Computed values

| compound | space group | functional | result |
|---|---|---|---|
| Sr2CaAlO4F | No. 69 | DFT-r2SCAN | formation energy per atom -3.38 eV atom⁻¹ |
| HfTi2Mo | No. 71 | DFT-r2SCAN | reflectance trough wavelength 390 nm; reflectance R(λ_dip) 51 % |
| Ra2YbRuO6 | Fm-3m | DFT-r2SCAN | atomization energy per atom 5.41 eV atom⁻¹; ρ 9.26 g/cm^3 |
| MgAu5Ga | No. 123 | DFT-r2SCAN | interband ε_2 averaged over 800–2500 nm 32 |